DFT results

bare (001)-oriented monoclinic HfO₂ surface, ordered monolayer of the thiol C8H18S (R-SH → RS* + H*, R = octyl, H* on a surface anion), molecules packed at 2.53 per nm², 2 to a cell / rev-vdW-DF2 (remark: includes a rearrangement of the surface) / n(gauche) for the tail bonds 0 per cell / average number of bonds to the surface 1 per molecule / avg. bond length, adsorbate S to substrate Hf 2.49 Å